Calculated properties

* Ru3Ir(100) slab (Pmmn, #59), 4.3 Å thick film: WC work function 5.15 eV
* Ag2HfCl6, neutral Ag vacancy in a sheet, 36-atom cell: BEEF-vdW work function 7.36 eV
* Mg6In2Ga (P-62m), (10-10) surface, 13.9 Å film: HSEsol+SOC work function 3.98 eV
* Ni2Sn3, slab cut parallel to the (0001) plane, thickness ≈ 11 Å, Pd substituted for the outermost Ni: HSE12 work function 4.02 eV
* YPdBC, (100) film, about 9 Å thick (on the ordered crystal's own axes), with Rh for the outermost Pd: DFT-PBEsol work function 3.91 eV
* Hf4C3(11-20) slab (R-3m, #166), 6.5 Å thick film: DFT (LDA) work function 3.03 eV
* BaCa2Mg2In2 (R-3m), (11-20) surface, 5.1 Å film: DFT-HSE06 work function 3.09 eV
* Ta2AlC (R3m), (11-20) surface, 4.6 Å film: r²SCAN+D3(BJ)-ATM+SOC work function 3.87 eV